Simulation summary

With r2SCAN meta-GGA, we obtain for the (001) surface of ScPd2Sn2 (Pmmn) (ending in half a plane of Sn over Pd) a work function of 4.49 eV.

Calculations on the (010) surface of Sr2Sb2O2S3 (C2/m) (ending in Sr2Sb2O2S3 over Sr2Sb2O2S3) with r2SCAN meta-GGA yield a work function of 3.38 eV.

With r2SCAN meta-GGA, we obtain for the (011) surface of BaAg2GaSn (Imm2) (ending in Ag over Ag and Ga) a work function of 3.92 eV.

Calculations on the (021) facet of ScTeSe (Cmcm, #63) (Se termination above Te) with r²SCAN+rVV10 yield a work function of 4.99 eV.

With r2SCAN meta-GGA, we obtain for the (101) facet of Y₄CON₂ (I4/mmm, #139) (YN termination above YC) a work function of 2.99 eV.

With r2SCAN meta-GGA, we obtain for the (100) surface of SmCoIn5 (P4/mmm) (ending in 3 In over SmCoIn2) a work function of 4.38 eV.

Calculations on the (112̄0) facet of Fe₇Co (R3̄m, #166) (Fe₇Co termination above Fe₇Co) with r2SCAN meta-GGA yield a work function of 4.90 eV.

Calculations on the (100) facet of AuCd-type MoPt (MoPt termination above MoPt) with r2SCAN meta-GGA yield a work function of 5.10 eV.

Calculations on the (001) facet of Ti₃NbO₈ (P2/m, #10) (O termination above Ti) with r²SCAN+U yield a work function of 5.23 eV.

With r2SCAN meta-GGA, we obtain for the (101̄0) facet of SrAl₂Ge₂ (P3̄m1, #164) (Sr termination above AlGe) a work function of 2.33 eV.

Calculations on the (130) surface of SrLaGa3 (Cmcm) (ending in La over Ga) with r2SCAN meta-GGA yield a work function of 2.99 eV.

Calculations on the (311) facet of half-Heusler LiAuSb (a half layer of Sb termination above Au) with r2SCAN meta-GGA yield a work function of 4.23 eV.